Simulation summary

[rSCAN] ordered MoTe1.5Se0.5, 2D form: density of states within about 0.4 eV of the Fermi level = 0.240 states/eV per atom
[r²SCAN] HfZrN (Pmn21), neutral Hf vacancy, 24-atom cell: mean outward shift of the defect site's first shell of neighbours = 0.055 Å, largest shift of a host atom = 0.131 Å
[PET-MAD-S 1.6 (machine-learned potential)] ordered W0.5Mo0.5 (C2/m), (100) slab, thickness t = 4.4 Å: surface energy = 3.16 J/m²
[PBE] Ge3N4 (I-43d), substitutional carbon impurity at the nitrogen site, with 12.5% carbon (remark: doubtful: the moment doesn't fit the electron count, so bands are partly filled on this k-mesh): net spin moment of the cell = 0.667 μB, largest spin moment on one atom = 0.255 μB